1. diamond cubic elemental silicon, Bi(Si), charge 0, spin 1/2, about Td symmetry, nucleus: Bi with 4 Si at 2.63 Å, part of the defect, 2.63 Å from the atom with the most spin: HSE06 (remark: the cell is far too small for this state; the isotropic part lacks core polarization) principal ²⁰⁹Bi hyperfine value (smallest in size) 3286 MHz, principal ²⁰⁹Bi hyperfine value (middle in size) 3286 MHz, principal ²⁰⁹Bi hyperfine value (largest in size) 3286 MHz